formula, symmetry, theory, result
CuLi5S8Sb2, "P1, No. 1", GGA-PBEsol, mean interatomic distance between lithium and its 4 nearest neighbouring atoms 2.426 angstrom
scandium lithium silver selenide Sc2LiAgSe4, "Ima2, No. 46", HSE06, mean interatomic distance between lithium and its 4 nearest neighbouring atoms 2.551 angstrom
H4LiNa3Se4, "P2, No. 3", GGA-PBEsol, mean interatomic distance between lithium and its 4 nearest neighbouring atoms 2.673 angstrom; mean interatomic distance between sodium and its 4 nearest neighbouring atoms 2.893 angstrom